Simulation summary

BaPdIn(10-10) surface in P-62m (slab thickness = 20.1 Å) was studied in HISS (remark: doubtful: it includes the strain energy of another functional's geometry), where its E_surf equals 0.52 J/m².

Within PET-OMat-S+D3(BJ) (machine-learned potential), AgZnPS4(100) surface in I-4 (slab thickness = 8.5 Å) is found to have an E_surf of 0.45 J/m².